Simulation summary

Within r2SCAN, the point defect V_O⁰ in Sr2CrMoO6 (No. 87) is found to have a change in total cell magnetization due to one vacancy of 0.00 μB.